| Crystal | Space group | Case | Theory | Remark | Result |
|---|---|---|---|---|---|
| Cu (111), bare | - | full inhibitor layer of hexafluoroacetylacetone (enol) (bound by Hhfac → C5HO2F6* + ½ H2), in-plane cell area 1.48 nm², areal density of 2.7 molecules/nm² | r2SCAN+rVV10 | - | widest opening diameter with the most weakly bound molecule removed 3.9 Å; van der Waals footprint of the molecules as a fraction of the surface area 0.97; maximum pinhole diameter 0.8 Å; mean height of the topmost atoms of the molecules above the surface 5.1 Å |
| the gas-phase reaction GeMe(NMe2)3 → GeMe(NMe2)2 + NMe2 | - | - | ωB97M-V//PBE0-D3(BJ) | not checked against measurements | ΔH_diss(298 K) of the bond 309.5 kJ mol⁻¹; Gibbs free energy of reaction at 298 K and 1 bar 248 kJ mol⁻¹; Gibbs free energy of reaction at 500 K and 1 bar 206 kJ mol⁻¹; Gibbs free energy of reaction at 700 K and 1 bar 163 kJ mol⁻¹ |
| Al3O3N in the amorphous state | - | reaction Al-O + H2O → Al-OH + H-O of one molecule with one Al-O bond, one reaction site chosen for its low-lying saddle point, scissile bond 1.85 Å, target Al with a first shell of 4 O and 1 N, leaving O shared by 3 Al at 132° and 139° to the scissile bond | PBE0-D3(BJ) on r2SCAN+rVV10 geometries | not checked against measurements; a learned potential made the glass; other bonds change too; the search is unsure in glasses with a metal | insertion energy of the intact molecule from the gas phase to a site beside the bond in the empty glass -0.13 eV |
| reaction LaH2(OH)(g) + e⁻ → LaH(OH)⁻(g) + H(g) | - | - | PBE0-D3(BJ)//ωB97X-D3(BJ) | not checked against measurements | thermochemical onset at 0 K 2.14 eV |
| GaN, layered hexagonal, buckling suppressed by constraint, Y dopant on 16.7% of cation sites | - | in-plane lattice fixed to that of wurtzite (0001) at +1% biaxial strain, one Ga40Y8N48 special quasirandom structure | r2SCAN | not checked against measurements | lattice constant a 3.325 Å; unit-cell edge c 5.066 Å |
| Mo (110), bare | - | reaction C6H5* + H2 → C6H6 + H* at a full inhibitor layer of benzenethiol (bound by PhSH → C6H5* + S* + ½ H2; 2.0 per nm²), lateral cell area 1.54 nm², under 10 Pa of gas | transition-state theory on r2SCAN+rVV10 | this method missed its lab check on layers' densities and losses; a lower path may exist; the saddle may be that of another motion | activation energy of the reaction from the adsorbed state, from the local Arrhenius slope at 250 °C 0.23 eV; log10 of the frequency factor for reaction of the adsorbed molecule in s⁻¹ at 250 °C 11.1; log10 of the rate constant from the adsorbed state in s⁻¹ at 250 °C 8.9; log10 kr (reverse reaction, kr in s⁻¹) at 250 °C -4.2; log10 of the probability of reaction per gas-surface collision at 250 °C -6.0 |
| rocksalt YSb | - | r²SCAN geometry | LAK + Boltzmann transport with a constant mean free path | the same calculation in r2SCAN missed its lab check; without dispersion, so weakly bound layers or chains may lie too far apart; the mean Hall coefficient's sign depends on the scattering that is assumed | ordinary Hall effect (OHE) coefficient at 295 K (weak field, negative for electrons) -10.6 ×10⁻¹⁰ m³/C |
| BH2N(C(CH3)(NCH(CH3)2))(CH(CH3)2) adsorbed on Co(0001) | - | - | optB88-vdW//rev-vdW-DF2 | the same calculation in rev-vdW-DF2 missed its lab check | Ead (negative = bound) -2.28 eV; E_f (vs. BH3(g), NH3(g), CH4(g), H2(g)) 2.91 eV |
| bare Pt(111) | - | reaction HfCp2Cl2 → C10H9Cl2Hf* + H* (by C-H scission; HfCp2Cl2 = dichlorobis(cyclopentadienyl)hafnium), 1.07 nm² cell | rev-vdW-DF2//r2SCAN+rVV10 | r2SCAN+rVV10 missed its lab check on barriers; a lower path may exist; its electronic state is in doubt | TS energy relative to separated reactants -0.71 eV |
| amorphous MoO3 slab with a surface OH density of 4.1 per nm², modeling the native oxide on molybdenum | - | bis(cyclopentadienyl)dimethylhafnium adsorbed, lateral cell area 1.46 nm², under 10 Pa of gas | transition-state theory on HSE06-D3(BJ)//r2SCAN+rVV10 | not checked against measurements; one patch of a glass that a learned potential made | log10 θeq of the intact molecule at 250 °C, neglecting reactions -6.1 |
| gas-phase reaction SeHBr → SeH + Br | - | - | a collision-limit estimate on PBE0-D3(BJ) | not checked against measurements | maximum possible log10 k∞ at 200 °C, k∞ in s⁻¹ -8.2; maximum possible log10 k∞ at 300 °C, k∞ in s⁻¹ -4.1; maximum possible log10 k∞ at 400 °C, k∞ in s⁻¹ -1.2 |
| clean C54 TiSi2(001) surface | - | surface Ti atom (bonded to 8 Si, and to Cl of the adsorbate; 0.1 Å above the adsorbate-free surface's top heavy atom; one of 2 alike) beside intact adsorbed TaCl5, surface concentration Γ = 0.64 nm⁻² | r2SCAN ΔSCF on r2SCAN+rVV10 geometries | its lab check passed, but had no case like this; the thin slab distorts; the surface is metastable, as it has a lower form; its calibration, in a metal, may not carry over; at best metastable, as a reacted form is lower | EB(Ti 2p3/2) (EF = 0, calibrated to one experimental line) 454.08 eV |
| Al-doped, O-deficient Pca2_1 Hf0.5Zr0.5O2 with Al on 6.25% of cation sites and O vacancies on 1.56% (charge-compensating) plus 3.12% (uncompensated) of the O sites | - | zero pressure, one Hf15Zr15Al2O61 SQS | HSE06 | not checked against measurements | mean static relative permittivity at constant strain 24.3; ε∞ (mean) 4.78; εa at fixed strain (static, long axis) 20.7; low-frequency dielectric constant along [010], clamped cell 25.6; static k value along the polar c axis at fixed strain 26.5 |
| Sb in place of one Rh atom 5.2 Å below the Rh(110) surface | - | - | rev-vdW-DF2 | - | Sb height above the topmost atoms of the clean surface -5.22 Å; shift of Sb from its lattice site 0.01 Å; shortest d(Sb–Rh) 2.70 Å; AIM atomic charge q_Sb 0.77 e; max. host atom displacement 0.11 Å |
| gas-phase dissociative ionization e⁻ + AsEt2 → AsEt + C2H5⁺ + 2 e⁻ | - | - | r2SCAN-D4//ωB97X-D3(BJ) | not checked against measurements | thermochemical onset at 0 K 10.55 eV |
| gas-phase dissociative ionization e⁻ + MoMeCl → MoMe + Cl⁺ + 2 e⁻ | - | - | PBE0-D3(BJ)//ωB97X-D3(BJ) | not checked against measurements | thermochemical onset at 0 K 16.97 eV |
| tetragonal (P42/nmc) HfO2 with N on 3.12% of the anion sites and F on 3.12% of the anion sites | - | stress-free, Hf32O60N2F2 cell | LDA | the same calculation in r2SCAN+rVV10 missed its lab check; the tetragonal cell is distorted, and is tetragonal only on average | mean static relative permittivity at constant strain 28.1; smallest principal value of εr^S (static) 20.2; intermediate principal static dielectric constant (strain-clamped) 31.3; largest principal static dielectric constant at fixed strain 32.8 |
| gaseous Ta(NEtMe)3⁺ | - | doublet, cation of: tris(ethylmethylamido)tantalum | ωB97X-D3(BJ) | - | net Hirshfeld charge on the Ta atom 0.67 e; Hirshfeld charge on each ethylmethylamido ligand 0.10 e; Hirshfeld ρs(Ta) 0.96; Hirshfeld spin population on each ethylmethylamido ligand 0.01 |
| clean Ru(0001) compared with amorphous HfO2 with an OH density of 6.7 nm⁻² | - | initial uptake of tetrakis(dimethylamido)hafnium after the inhibitor acetylacetone (enol) (100 Pa; a layer with a one-molecule gap in each cell wherever it stays), p_precursor = 10 Pa | transition-state theory on optB88-vdW//r2SCAN+rVV10 (no better than guessing on published processes) | r2SCAN+rVV10 missed its lab check on sticking probabilities; first steps on ideal surfaces, not a film's selectivity; one patch of a glass that a learned potential made; the limits are for a further step that takes 1 s or no time; this approach missed its lab check on selectivity; uptake on HfO2 is rough; uptake on Ru(0001) may be too high | lower bound on the uptake rate on Ru(0001) relative to that on HfO2 at 150 °C, as log10 4.7; lower bound on the uptake rate on Ru(0001) relative to that on HfO2 at 250 °C, as log10 4.5; lower bound on the uptake rate on Ru(0001) relative to that on HfO2 at 350 °C, as log10 3.7; upper bound of log_10(r_Ru(0001)/r_HfO2), r = uptake rate, at 150 °C 15.4; upper bound of log_10(r_Ru(0001)/r_HfO2), r = uptake rate, at 250 °C 13.1; upper bound of log_10(r_Ru(0001)/r_HfO2), r = uptake rate, at 350 °C 11.0 |
| gaseous Cu(NH2)(acac) | - | name: (acetylacetonato)(amido)copper | ωB97M-V without VV10//ωB97X-D3(BJ) | - | permanent dipole moment (PDM) 1.67 D |
| C14 Laves phase CsNa2 | No. 194 | r²SCAN geometry | r2SCAN + SOC + Boltzmann transport with a constant relaxation time | the same calculation in r2SCAN missed its lab check on Hall coefficients for a constant mean free path | ordinary RH at 295 K (H ∥ a, low-field limit, negative if electron-like) -6.92 ×10⁻¹⁰ m³/C; weak-field ordinary Hall constant at 295 K for a c-axis field (positive if hole-like) 1.99 ×10⁻¹⁰ m³/C; 295 K ordinary Hall coeff. (low field, avg. over directions, − for electrons, + for holes) -3.95 ×10⁻¹⁰ m³/C |
| hydroxylated h-La2O3(0001) with 10.0 OH nm⁻² | - | O atom (in ClMoO2; bonded to Mo) of the adsorbed product of the step O-H* + MoO2Cl2 → O-MoO2Cl* + HCl, surface concentration Γ = 0.83 nm⁻² | PBEsol ΔSCF on r2SCAN+rVV10 geometries | its lab check passed, but had no case like this; one of several forms of this termination; the surface is metastable, as it has a lower form; the substrate's O line converged slowly; the product may have lower forms; a little less sure, as it converged slowly | ΔEB(O 1s) relative to the substrate line 2.25 eV |
| α-Al2O3 | - | As atom occupying an Al lattice site, charge +1, spin 1/2, about C3 symmetry, nucleus: Al with 6 O at 1.85 to 1.97 Å, 3.54 Å from the atom with the most spin, mean of 3 alike | r2SCAN on HSE06 geometries | this charge is never the stable one | integrated spin magnetization in the atom's Voronoi volume 0.002 electrons |
| C2H6/t-MoSi2(112) (Si-terminated) | - | - | detailed balance with unit sticking on rev-vdW-DF2 | this method missed its lab check on binding energies | desorption rate constant at 200 °C, log10(k/s⁻¹) 11.8; desorption rate constant at 300 °C, log10(k/s⁻¹) 12.0; desorption rate constant at 400 °C, log10(k/s⁻¹) 12.2 |
| O-precovered Ru(0001) (0.25 ML, hcp sites, 2×2) | - | C atom (bonded to H and 2 C; one of 5 alike) of intact adsorbed aniline, surface concentration Γ = 0.99 nm⁻² | r2SCAN ΔSCF on r2SCAN+rVV10 geometries | its lab check passed, but had no case like this | EB(C 1s) (EF = 0, calibrated to one experimental line) 284.34 eV |
| gaseous CBr3 | - | name: tribromomethyl radical | ωB97M-V//ωB97X-D3(BJ) | - | E(cation//cation) − E(cation//neutral) -0.36 eV; anion relaxation energy (E_relaxed − E_neutral geometry) -1.16 eV |
| the reaction AlHBr* → AlBr* + H* on Al-terminated γ-TiAl(110) | - | - | r2SCAN+rVV10//rev-vdW-DF2 | the same calculation in rev-vdW-DF2 missed its lab check; no saddle was found on the path; the slab's lower magnetic state isn't used | ΔE_max of the proposed path vs. adsorbed reactant 0.09 eV |
| a-SiO2 slab with 4.1 surface OH per nm² | - | reaction [CH3O3S]* + MoO2Cl2 → Cl* + [CH3O3S]MoO2Cl at a full inhibitor layer of methanesulfonic acid (bound by MeSO3H + OH* → CH3SO3* + H2O; 3.4 per nm²), less one molecule per cell,, surface cell area 1.45 nm² | r2SCAN+rVV10 | one patch of a glass that a learned potential made; the slab has a lower form | atoms-in-molecules (AIM) charge of the reacting Si atom at the transition state 3.25 e; atoms-in-molecules (AIM) charge of the reacting O atom at the transition state -1.45 e; atoms-in-molecules (AIM) charge of the reacting Mo atom at the transition state 2.56 e; atoms-in-molecules (AIM) charge of the reacting Cl atom at the transition state -0.68 e |
| beta-Si3N4 | P63/m | vacancy of Si, charge -1, spin 1/2, about C1 symmetry, nucleus: Si with 4 N at 1.73 to 1.74 Å, 3.92 Å from the atom with the most spin | HSE06 | the isotropic part lacks core polarization | weakest principal silicon-29 hyperfine coupling 1.64 MHz; ²⁹Si hyperfine parameter A2 (principal values ordered by magnitude) 3.00 MHz; largest-magnitude principal component of A(²⁹Si) 3.30 MHz |
| t-HfO2 (112) slab in vacuum (P42/nmc, 8 cation layers) | - | top and bottom surfaces each with 1 HF added per 36 Å², Miller indices of the 3.6 × 3.6 × 5.2 Å cell | r2SCAN+rVV10 | not checked against measurements; it may have no barrier to the lower form; only metastable | E_surf (mean of both faces, relative to the crystal and free HF at 0 K) 0.7 J/m2; ΔE vs. bulk m-phase (P21/c) and free HF at 0 K 324.6 meV per cation; average adsorption energy E_ads per HF molecule, referenced to the clean slab (negative if favourable) -3.163 eV; excess energy over the most stable geometry identified for the same slab 48 meV per cation |
| the aqueous cleavage of the Si-O bond of Si(OH)3-OGe(OH)3 (a cluster model of SiGe's oxide) by water (helped by H3PO4) | - | 3 further explicit waters, etchant at 1 mol/L, associative path | LC-ωPBE-D3(BJ)/SMD//B3LYP-D4 | this method missed its lab check; the change with temperature is unreliable | log10 of the per-bond transition state theory rate in s⁻¹ at 80 °C in 1 M etchant -0.4; log10 of the per-bond transition state theory rate in s⁻¹ at 160 °C in 1 M etchant -0.2 |
| InGaZnO4 in the amorphous state | - | Ga atom (bonded to 4 O; 3.35 Å from the defect) at an O vacancy holding two H (charge +2; as one H on metal and a hydroxyl; the missing O was bonded to 3 In and 1 Ga; nearest metals In at 2.1 Å, In at 2.2 Å, Ga at 2.3 Å, In at 2.4 Å and Ga at 3.4 Å) | LAK on r2SCAN geometries | such values missed their lab check; a learned potential made the glass; the sign means little, as η is near 1 | ⁷¹Ga quadrupole coupling C_Q (eQV_zz/h) 13.9 MHz |